crystal; symmetry; system; functional; result
PtNi3Ge4; Pm; +3% uniaxial strain along [010]; r²SCAN; "lattice constant a 5.345 Å; lattice constant b 3.623 Å; lattice constant c 5.877 Å; density 9.655 g/cm³; mean distance to the nearest neighbour 2.369 Å; shortest distance from Pt to its first shell of neighbours 2.434 Å"
orthorhombic FeCo₂B; Pnma; +0.5% biaxial strain in the (100) plane; PBEsol; "lattice constant a 5.161 Å; lattice constant b 6.517 Å; lattice constant c 4.370 Å; density 8.338 g/cm³; mean distance to the nearest neighbour 2.032 Å; shortest distance from Co to its first shell of neighbours 2.016 Å"